[G0W0@r2SCAN (with r2SCAN's spin-orbit coupling added)] Ta2SrBaO7 (space group Immm): theoretical minimum direct band gap (G0W0+SOC) = 4.69 eV, smallest vertical gap minus band gap by single-shot GW including spin-orbit effects = 0.47 eV
[a calculation of effective masses (r2SCAN on HSE06's structure, without spin-orbit coupling)] InAl2N3 (space group Cmc21): VB1–VB2 splitting at the VBM = 0.07 eV
[r2SCAN meta-GGA] LiAlS2 (space group I-42d): volume per atom = 19.8 Å³/atom
[r2SCAN meta-GGA] GaCu2Lu(0001) (space group P63/mmc): E_surf = 1.46 J/m2
[r2SCAN, against HSE06's band edges] Zn2Mo3O8 (space group P63mc), P on O's site: donor ionization energy = 2.07 eV, E_A − E_V = 1.40 eV, ionization energy of the deepest defect level, measured from the nearer band edge = 1.40 eV, defect-related photoluminescence (PL) peak energy = 1.02 eV, classical energy barrier to non-radiative capture at the defect = 0.52 eV
[r2SCAN meta-GGA] MgNb2O6 (space group P42/mnm), (110) surface: E_surf = 1.03 J/m2
[GGA-PBEsol] NiZrGe2(102) (space group P4/nmm), NM calculation: E_surf = 1.67 J/m2
[DD-r2SCANH with spin-orbit coupling] spinel Rh2MgO4: theoretical bandgap = 3.30 eV